Cd2SnSe3 (P-3m1) by revTPSS (remark: doubtful: it includes the strain energy of another functional's geometry) => heat of formation -0.50 eV atom⁻¹
ScNi2InN (P4/mmm) by BEEF-vdW => elastic stiffness constant C33 315.2 GPa, elastic stiffness constant C44 34.23 GPa, Poisson's ratio (Hill) 0.325, longitudinal wave velocity of the polycrystalline aggregate 5.280 km s⁻¹, transverse elastic wave velocity in the polycrystal 2.691 km s⁻¹, ΘD (elastic) 371.6 K
Pb4MnSe2Te3 (I4mm) by DFT (PBEsol) (remark: not the ground state) => net magnetization 0.50 Bohr magnetons per atom
MgZrO3 (magnesium zirconate) (R-3c) by RPA@r2SCAN => heat of formation -3.29 eV atom⁻¹
CO2 (carbon dioxide) (Pa-3), at a pressure of 1.5 GPa by LAK => theoretical bandgap 7.29 eV
Ta3V7FeAl (P3m1), constrained to the Ta3Mn7FeAl lattice by DFT (r2SCAN) => mean density of states in a window of roughly ±0.4 eV centred on EF 0.856 states/eV per atom
Cd4SSe3 (Pmm2), on the lattice of Hg4SSe3 by DFT (r2SCAN) => nearest-neighbor distance averaged over all atoms 2.624 Å, average Cd-site bond length (4 nearest neighbors) 2.650 Å
Ag2O (silver oxide) (R-3m), biaxial ε∥ = +2.4%, (0001) plane by DFT (PBEsol) => mean density of states in a window of roughly ±0.2 eV centred on EF 0.669 states/eV per atom, E_strained − E_unstrained 3.854 meV per atom, half-trace of the in-plane stress tensor (compression negative) 1.995 GPa